1. C₁₅H₁₁NOS₂ [P1̄, No. 2]: r²SCAN+rVV10 energy spacing of the two uppermost valence bands 0.11 eV
2. ordered In₀.₅Ga₀.₅S [I4/mcm, No. 140]: r²SCAN energy spacing of the two uppermost valence bands 1.10 eV
3. RbNa₂Ge₂Br₇ [Imm2, No. 44]: r²SCAN+rVV10 energy spacing of the two uppermost valence bands 0.49 eV
4. C₈H₇N₃S₂ [P2₁2₁2₁, No. 19]: r²SCAN+rVV10 energy spacing of the two uppermost valence bands 0.00 eV
5. LiYO₂ [Pnma, No. 62]: r²SCAN energy spacing of the two uppermost valence bands 0.00 eV
6. K₂CaThSe₄ [P2/m, No. 10]: r²SCAN+rVV10 energy spacing of the two uppermost valence bands 0.01 eV
7. C₄H₁₂AgNSe₅ [Cc, No. 9]: r²SCAN+rVV10 energy spacing of the two uppermost valence bands 0.31 eV
8. W3MoTe4Se4 [P-6m2]: r²SCAN+rVV10 energy spacing of the two uppermost valence bands 0.00 eV
9. Nowotny chimney-ladder Tc₄Si₇: r²SCAN energy spacing of the two uppermost valence bands 0.00 eV
10. Ca6AsN2Br3 [C2/m]: r²SCAN energy spacing of the two uppermost valence bands 0.02 eV
11. Na₃Ag₃As₂ [R3̄m, No. 166]: r²SCAN energy spacing of the two uppermost valence bands 0.00 eV
12. Fr₂NaCoH₆ [P3̄m1, No. 164]: r²SCAN energy spacing of the two uppermost valence bands 0.00 eV